Calculated properties

With HSE06, we obtain for the (Ca_{Ga} + Sc_{Ga}) complex in α-GaN (charge 0, spin 1/2, about C1 symmetry, nucleus: Ga with 4 N at 1.92 to 1.96 Å, 1.96 Å from the atom with the most spin, the higher in isotropic coupling's size of 2 such) (remark: the isotropic part lacks core polarization) an isotropic hf interaction constant a of ⁶⁹Ga of -96.0 MHz and a b(⁶⁹Ga) (axial hf term, A∥ = a + 2b) of 1.28 MHz.